r2SCAN+rVV10 predicts that MeNH2 adsorbed on α-quartz SiO2(0001) with 9.7 geminal silanols per nm² (molecular adsorption, coverage 0.70 nm⁻²) has a minimum H-bond length, surface O-H···N (H···acceptor distance) of 1.49 Å, a largest change in C–N bond distance upon adsorption of 0.007 Å, a largest change in C–H bond distance upon adsorption of -0.006 Å and a largest change in N–H bond distance upon adsorption of 0.006 Å.